DFT results

## single F-for-O substitution in a low-density model of amorphous InGaZnO4 at 5.24 g/cm³, at an O site originally bonded to Ga at 1.83 Å, Zn at 1.98 Å, In at 2.05 Å
DFT (r2SCAN) results
remark: a learned potential made the glass; not checked against measurements; one site in one model; includes a lasting rearrangement of the glass
(+/-) charge transition level below the CBM: -0.38 eV